First-principles data

Calculations on RhS6V3 (P-1, no. 2) with DFT (r2SCAN) yield a calculated band gap of 0.00 eV.